First-principles data

* Ba2GeS4 (Pnma, #62): r²SCAN with the gap of HSE06, with independent particles film's extinction coefficient k at 532 nm 0.00, film's refractive index n at 532 nm 2.33
* BaZn(BO3)F (P-6, #174): r2SCAN meta-GGA net moment 0.0 μB per atom
* TbTiO3F (C2/m, #12): r2SCAN meta-GGA bulk modulus 93 GPa
* μ-Ta7Fe6: Meep, on r²SCAN wire-grid extinction ratio at 193 nm 19.0 dB, wire-grid transmittance at 193 nm 33 %
* rubidium tetraperoxotantalate (I-42m, #121): r2SCAN meta-GGA electronic permittivity by r2SCAN 2.61
* Ca7Sb3O2 (I4/mmm, #139), (110) facet: r²SCAN+rVV10 surface energy 0.7 J/m²
* potassium plumbite (P-1, #2): HSE06 hybrid DFT computed least direct gap 2.73 eV
* Ga2AlTe3 (C2/m, #12): r²SCAN+rVV10 bulk modulus 23 GPa
* Ni4TiGeO8 (F-43m): r²SCAN+U (remark: without scattering by spins) lattice thermal conductivity along a at 300 K by the Boltzmann equation in r2SCAN+U 26.38 W/(m K), lattice thermal conductivity along b at 300 K by the Boltzmann equation in r2SCAN+U 26.38 W/(m K), lattice thermal conductivity along c at 300 K by the Boltzmann equation in r2SCAN+U 26.38 W/(m K), lattice thermal conductivity in its best direction at 300 K by the Boltzmann equation in r2SCAN+U 26.38 W/(m K), mean lattice thermal conductivity with one isotope of each element at 300 K by the Boltzmann equation in r2SCAN+U 26.96 W/(m K)
* Cu2InBSe4 (I-42m, #121), (102) facet: r2SCAN meta-GGA surface energy 0.3 J/m²
* MoI3 (P63/mcm), (10-10) surface: r²SCAN+U+rVV10 ionization potential 6.2 eV
* Ti4Ga5 (I4/mmm, #139): r2SCAN meta-GGA energy of formation -0.4 eV per atom
* NdCrB4 (Pbam, #55), (041) facet: r2SCAN meta-GGA surface energy 2.3 J/m²
* Li2Mg3Ti6O16 (P2_1, #4): Boltzmann equation in r²SCAN share of the lattice thermal conductivity that is tunnelling between modes at 300 K by the Boltzmann equation in r2SCAN 16.77 %, ratio of the best direction's lattice thermal conductivity to the worst's at 300 K by the Boltzmann equation in r2SCAN 1.05, lattice thermal conductivity in its worst direction at 300 K by the Boltzmann equation in r2SCAN 4.70 W/(m K), mean width of the phonons, as a share of their frequency, at 300 K by the Boltzmann equation in r2SCAN 3.24 %, mean lattice thermal conductivity in r2SCAN at 300 K 4.81 W/(m K)
* tetradymite-type Sb2Te2Se, temperature: 300: HSE06+D3 share of the heat-carrying phonons' scattering that is by four-phonon collisions at 300 K by the Boltzmann equation in HSE06 9.0 %, free path beyond which half of the heat is carried at 300 K by the Boltzmann equation in HSE06 21.7 nm
* zinc-blende indium monophosphide (F-43m, #216): strained cells' stresses (r²SCAN+rVV10) longitudinal modulus, as AMSET was given it 116 GPa
* TcIr3 (P6_3/mmc, #194), (20-21) facet: r2SCAN meta-GGA work function 5.3 eV
* Ta3SiN2 (P6_3/mmc, #194): r2SCAN meta-GGA spin polarisation of the current, negative for the minority spin 0.00 %, lowest plasma frequency of any direction 3.69 eV, highest plasma frequency of any direction 5.04 eV, resistivity times mean free path 11.8 10⁻¹⁶ Ω m², resistivity times mean free path, along the best axis 10.2 10⁻¹⁶ Ω m², resistivity times mean free path, along the worst axis 17.2 10⁻¹⁶ Ω m²
* orthorhombic SiAs2 (Pbam): r²SCAN+D4 net moment 0.0 μB per atom
* Mn3ZnC (Pm-3m, #221): r2SCAN meta-GGA volume 13 Å³ per atom
* Cu2MgSiTe4 (I-4, #82): HSE06 hybrid DFT net moment 0.0 μB per atom
* 8H-ZnS (P63mc), (11-21) surface: r2SCAN meta-GGA surface energy 0.6 J/m²
* AgScS2 (R3m, #160): perturbation theory (r²SCAN) electronic permittivity, as AMSET was given it 7.5
* Sr3(BO3)2 (Pnnm): r2SCAN meta-GGA energy of formation -3.0 eV per atom
* Tl2HgSnTe4 (I-42m, #121): phonons at Γ and the response to a field (r²SCAN+rVV10) static permittivity, as AMSET was given it 31.6, polar phonon's effective energy 9 meV
* HfGe (Cmcm): r2SCAN meta-GGA density 11.51 g/cm³, energy above competing phases 23 meV/atom, cohesive energy 5.79 eV/atom, states at Fermi level 0.30 per eV per atom
* Ba4Nb2O9 (P6_3/m, #176): HSE06 hybrid DFT computed least direct gap 5.16 eV
* ScTiN2 (P4/mmm): phonons alone in r²SCAN, at 300 K mean free path of electrons at 300 K in r2SCAN, with any correction for spin-orbit coupling 5.9 nm, phonon-limited resistivity at 300 K 18.52 μΩ cm
* Ni2Mn3O8 (C2/m, #12): HSE06 hybrid DFT computed least direct gap 3.27 eV, density 5.29 g/cm³, energy above competing phases 19 meV/atom
* Hf2AlN MAX phase (P6_3/mmc, #194): Boltzmann equation in r²SCAN (remark: without scattering by electrons; metallic, and in good metals electrons carry most of the heat; the lattice part leaves out scattering by electrons, so may be too high) electronic thermal conductivity by Wiedemann Franz at 300 K (r2SCAN) 40.00 W/(m K), ratio of the best direction's lattice thermal conductivity to the worst's at 300 K by the Boltzmann equation in r2SCAN 1.73, lattice thermal conductivity in its worst direction at 300 K by the Boltzmann equation in r2SCAN 16.17 W/(m K), mean lattice thermal conductivity in r2SCAN at 300 K 24.1 W/(m K)
* LiHfAu4 (C2/m, #12): r2SCAN meta-GGA shear modulus 38 GPa, Young's modulus 103 GPa
* Sm5Pt2Te2 (Cmce, #64): Boltzmann equation in r²SCAN (remark: without scattering by electrons; metallic, and in good metals electrons carry most of the heat; the lattice part leaves out scattering by electrons, so may be too high) ratio of the best direction's lattice thermal conductivity to the worst's at 300 K by the Boltzmann equation in r2SCAN 1.10, lattice thermal conductivity in its worst direction at 300 K by the Boltzmann equation in r2SCAN 0.76 W/(m K), mean lattice thermal conductivity in r2SCAN at 300 K 0.80 W/(m K)